r²SCAN gives GaP₃O₉ (gallium metaphosphate) (No. 9) a static dielectric constant of 5.9.
r2SCAN+U and HSE06 gives Ca₂V(PO₄)(P₂O₇) (No. 14) a static dielectric constant of 11.0.